crystal; space group; case; method; remark; result
ordered MoSe1.5Te0.5; -; As_Se (site 2 of 3) in a sheet, on 1 of 18 sublattice sites; hybrid DFT (HSE06); doubtful; work function 5.6 eV
Ce2CuPtIn; Pmc21; -; DFT (r2SCAN); -; volume 23 Å³/atom
CsNiC2N2Cl; I4/mmm; neutral Cs vacancy, 28-atom cell; hybrid DFT (HSE06); -; "net spin moment of the cell 3 μB; largest spin moment on one atom 1.605 μB"
Ta4W4Mo3; C2/m; -; hybrid DFT (HSE06); -; calculated band gap 0.0 eV
ScYRb2S4(11-20) surface; P-3m1; film 9.8 angstroms in thickness; r2SCAN+D3(BJ)-ATM; -; calculated smallest direct gap 2.107 eV
B20 nickel monosilicide; P213; -; HSEsol; -; density of states within about 0.4 eV of the Fermi level 0.243 states/eV per atom
ordered Ge1.5Si1.5N4; R3; Ga_Ge, on 1 of 6 sublattice sites; N12; -; "net spin moment of the cell 1 μB; largest spin moment on one atom 0.121 μB"
MoHfGe; Pnma; -; DFT (PBEsol); -; volume 17 Å³/atom
zirconium germanate (ZrGeO4); I41/amd; -; DFT (PBEsol); -; static permittivity 15
ScNa2SbTe4; P2/m; -; DD-PBE0; -; "calculated widest gap near the Fermi level 1.374 eV; calculated gap between filled and empty levels 1.374 eV"
Fr2KAgF6; Fm-3m; neutral F interstitial, 30-atom cell; DFT (r2SCAN); -; density of states within about 0.4 eV of the Fermi level 0.639 states/eV per atom
ordered InTe0.5S0.5; -; atomically thin sheet; DFT-LDA; doubtful; electron affinity 5.0 eV
Ir4TaMg3; P4/mmm; Pt_Ir, on 1 of 16 sublattice sites; DFT (PBEsol); -; "lattice constant a 4.376 Å; lattice constant c 6.232 Å; mean distance from the doped site to its 8 nearest neighbours 2.703 Å; change in volume per atom 0.277 %"
Co2CaSb2(100) surface; I4/mmm; film 8.5 angstroms in thickness; hybrid DFT (HSE06); -; work function 4.5 eV
InZnZr4(100) surface; C2/m; film 14.6 angstroms in thickness; HISS; -; density of states within about 0.2 eV of the Fermi level 0.555 states/eV per atom
V2HgCdO6; P1; -; rev-vdW-DF2; -; mean distance from Cd to its nearest neighbour 2.273 Å